| Formula | System | Method | Remark | Result |
|---|---|---|---|---|
| dissociation of [Mg(C2HO4)(H2O)4]⁺ into [Mg(C2O4)(H2O)4] and H⁺ in aqueous solution | ligand, in any protonation state: oxalate | ωB97M-V/SMD//B3LYP-D4 with no outer waters and a literature proton hydration energy | this method missed its lab check; the method's mean absolute error on like measurements is 4.1 log units | pKa at 25 °C -1.1; standard Gibbs energy of reaction at 25 °C -6.4 kJ/mol |
| InP (indium phosphide) | In on the P site (In_P), charge +1, spin 3/2, about Td symmetry, nucleus: In with 3 P at 2.54 Å and 1 In at 2.84 Å, 2.84 Å from the atom with the most spin, mean of 4 alike | HSE06 | the isotropic part lacks core polarization | principal ¹¹⁵In hyperfine value (smallest in size) 72.2 MHz; principal ¹¹⁵In hyperfine value (middle in size) 72.2 MHz; principal ¹¹⁵In hyperfine value (largest in size) 176 MHz |
| amorphous indium-gallium oxide (1:5 In:Ga) | O atom (bonded to 3 Ga; 2.54 Å from the defect) at interstitial H (charge -1; as H on metal; nearest metals Ga at 1.6 Å, In at 2.1 Å, Ga at 3.0 Å, Ga at 3.0 Å and Ga at 3.3 Å) | HSE06 on r2SCAN geometries | such values missed their lab check; a learned potential made the glass; usually not the lowest form at this charge | quadrupole coupling C_Q of ¹⁷O 6.00 MHz |
| amorphous indium-zinc oxide (2:1 In:Zn) | O atom (bonded to 3 In and 1 Zn; 3.45 Å from the defect) at interstitial H (charge +1; as a hydroxyl; nearest metals Zn at 2.4 Å, Zn at 2.5 Å, Zn at 2.5 Å, In at 2.8 Å and Zn at 2.9 Å) | r²SCAN | such values missed their lab check; a learned potential made the glass; the sign means little, as η is near 1 | quadrupole coupling C_Q of ¹⁷O -2.78 MHz; field-gradient asymmetry η 0.97 |
| baddeleyite (zirconia) | O vacancy defect paired with Ca substituting for Zr (Vac_O–Ca_Zr), most favourable atomic arrangement for each defect charge | HSE06 | not checked against measurements | change in formation energy at a hydrostatic volume change of -1.5% (charge 0) 92 meV; change in formation energy at a hydrostatic volume change of +1.5% (charge 0) -92 meV; change in formation energy at -2% biaxial strain in the (001) plane (charge 0) 135 meV; change in formation energy at +2% biaxial strain in the (001) plane (charge 0) -195 meV; change in formation energy at -1% strain under uniaxial stress along [100] (charge 0) 31 meV; change in formation energy at +1% strain under uniaxial stress along [100] (charge 0) -37 meV |
| a Si dangling bond (backed by two Si and one O) near the interface of HfO2 on Si(001) | 0.6 Å into the Si from interface 2, the lower (001) face of Si against HfO2, total charge 0, reaction: among the atoms of Si• + HF, a step that breaks Hf-F and O-Hf and forms Si-F | LC-ωPBE | one path at one site in one model; a more direct path may be much lower; the reactants have a lower arrangement; not checked against measurements | forward barrier 0.60 eV |
| the gas-phase protolysis Pt(CH3)Cp(OH)2 + H2O → PtCp(OH)3 + CH4 | - | transition-state theory with Eckart tunneling on r2SCAN-D4//ωB97X-D3(BJ) | the same calculation in ωB97M-V missed its lab check on rates | log10 of the rate constant in cm³ molecule⁻¹ s⁻¹ (100 °C, high-pressure limit) -37.3; log10 of the rate constant in cm³ molecule⁻¹ s⁻¹ (200 °C, high-pressure limit) -32.5; log10 of the rate constant in cm³ molecule⁻¹ s⁻¹ (300 °C, high-pressure limit) -29.2; log10 of the rate constant in cm³ molecule⁻¹ s⁻¹ (400 °C, high-pressure limit) -26.9 |
| reaction 13 Al(CH3)3(g) + 5/2 [NiCl2]2(g) → Ni5Al3(s) + 10 Al(CH3)2Cl(g) + 19 CH3(g) | - | rev-vdW-DF2 | this method missed its lab check, putting depositions too far uphill | electronic reaction energy 13.07 eV; reaction free energy with each gas at 1 bar (200 °C) 3.55 eV; reaction free energy with each gas at 1 bar (300 °C) 1.88 eV; reaction free energy with each gas at 1 bar (400 °C) 0.24 eV |
| all-amorphous SiO2-on-InGaZnO4 stack | O atom (bonded to 1 H at 0.97 Å and 2 In at 2.09 to 2.17 Å; bonded to the added H; 0.9 Å into the amorphous InGaZnO4 from the interface) at a Ga vacancy with added 3 H (charge 0; 3.0 Å into the amorphous InGaZnO4 from the interface) in a stack | PBEsol ΔSCF on HSE06 geometries | atoms' shifts narrowly missed their lab check; one small model of the interface; includes a wider rearrangement of the stack; an unsure alignment; atoms move off their sites | core-level O 1s binding-energy shift (relative to the same atom without the defect) 1.23 eV; initial-state part of the O 1s shift (relative to the same atom without the defect) 0.55 eV; final-state (screening) part of the O 1s shift (relative to the same atom without the defect) 0.68 eV |
| homogeneous gas-phase protolytic reaction between SiH2I2 and CH3SH producing SiHI2SCH3 and H2 | - | transition-state theory with Eckart tunneling on ωB97M-V//ωB97X-D3(BJ) | this method missed its lab check on rates | log10 of the rate constant in cm³ molecule⁻¹ s⁻¹ (100 °C, high-pressure limit) -38.2; log10 of the rate constant in cm³ molecule⁻¹ s⁻¹ (200 °C, high-pressure limit) -33.3; log10 of the rate constant in cm³ molecule⁻¹ s⁻¹ (300 °C, high-pressure limit) -30.1; log10 of the rate constant in cm³ molecule⁻¹ s⁻¹ (400 °C, high-pressure limit) -27.7 |
| amorphous indium-gallium oxide (1:2 In:Ga) | O atom (bonded to 2 In and 1 Ga; 3.20 Å from the defect) at interstitial H (charge +1; as a hydroxyl; nearest metals Ga at 2.5 Å, In at 2.9 Å, In at 2.9 Å, Ga at 3.0 Å and Ga at 3.2 Å) | r²SCAN | not checked against measurements; a learned potential made the glass; the structure isn't a minimum in HSE06; without the cell's charged background, about 0.2 eV higher per unit of positive charge; with the core hole its sign may differ | initial-state O 1s binding-energy shift (relative to its element's mean in the defect-free film) -0.09 eV; initial-state O 1s binding-energy shift (relative to the same atom without the defect) -0.04 eV |
| an extra Y atom in fluorosilicate glass (SiOF) with 7% F | charge 0, mean over cells' lowest sites | r²SCAN | this method missed its lab check; the glass is a bond-switching model; charge or spin leaves the guest in some cells | distance from Y to its nearest atom 2.03 Å |
| amorphous multicomponent oxide with In, Ga and Zn cations in a mole ratio of 1:3:2 | O atom (bonded to 2 Ga and 1 Zn at 1.81 to 2.01 Å), undefected host, quenched structure no. 6 | r2SCAN with semicore states | such values missed their lab check; a learned potential made the glass | quadrupole coupling C_Q of ¹⁷O 6.21 MHz |
| bare, unpassivated (001) surface of the C54 polymorph of TiSi2 | surface Ti atom (bonded to 7 Si, and to C of the adsorbate; level with the adsorbate-free surface's top heavy atom) beside intact adsorbed BMe3, adsorption density 0.64 nm⁻² | r2SCAN ΔSCF on r2SCAN+rVV10 geometries | its lab check passed, but had no case like this; the thin slab distorts; the surface is metastable, as it has a lower form; its calibration, in a metal, may not carry over; a bond of the surface opens | core-level Ti 2p3/2 binding energy (from the Fermi level, calibrated to one measured line) 453.96 eV |
| zinc-blende SiGe | interstitial H atom paired with C substituting for Si (H_i–C_Si), alloy with ordered site occupancy, spin-only moment 0 μ_B at charge state +1, 1 μ_B at charge state 0 | HSE06 | the same atoms are lower as another defect; such energies were too low in their lab check | vertical emission energy if radiative (electron capture at charge +1) 0.83 eV; vertical photoionization energy (electron release from charge 0) 1.05 eV; vertical photoionization energy (hole release from charge +1) 0.27 eV |
| amorphous GeS2 | one CO molecule, at one cell's lowest site, centred 3.3 Å from the nearest atom of the undisturbed glass, closest contact C to S 3.17 Å | PBE0-D3(BJ) on r2SCAN+rVV10 geometries | not checked against measurements; a learned potential made the glass | solution energy (from the free gas, negative if bound) -0.28 eV |